Simulation summary

The etch step F2(g) → F (on a further Si and a further Si) + F (on a further Si), with the surface's Si-Si parted (the first reaction of F2 near the Si-O back bond of (*O)2(*SiF)SiF; O inserted in two of its back bonds) on Si(100)-(2×1), with one F on each dimer atom (1.18 nm² cell) was studied in r2SCAN+rVV10 (remark: the saddle may be that of another motion), where its zero-point contribution to the activation barrier measured from the adsorbed reactant equals -0.01 eV and its ZPE(TS) − ZPE(separated reactants) equals 0.01 eV.
The etch step (*O)3Si(OH) + H2O(g) → (*O)2Si(OH)2 + *OH (H2O breaking the Si-O back bond) on amorphous SiO2 with a surface concentration of 1.4 free –OH sites/nm² (at the Si that starts bonded to O at 1.62, O at 1.64, O at 1.64 and O at 1.66 Å, whose 1.66 Å bond breaks, 1.45 nm² cell) was studied in r2SCAN+rVV10 (remark: one patch of a glass that a learned potential made; one site of one small amorphous model; other bonds change too; the surface is metastable, as it has a lower form), where its zero-point contribution to the activation barrier measured from the adsorbed reactant equals -0.02 eV, its ZPE(TS) − ZPE(separated reactants) equals 0.13 eV and its zero-point term in the energy of reaction, referenced to the separated reactants equals 0.12 eV.